First-principles data

formula & case & theory & remark & adsorption energy prior to reaction (negative values indicate binding) [eV] \\
\hline
bare, siloxane-bridged (0001) surface of α-quartz SiO2 & reaction MeOH → OMe* + H* (dissociative adsorption), A_cell = 1.44 nm² & HSE06-D3(BJ)//r²SCAN+rVV10 with a CCSD(T) cluster correction & not checked against measurements & -0.25 \\